DFT results

Q: What does r2SCAN give for a neutral Cu-on-Sn antisite in Cu7Sn in Fm-3m (32-atom cell, Sn-rich)?
A: The formation energy is -0.38 eV.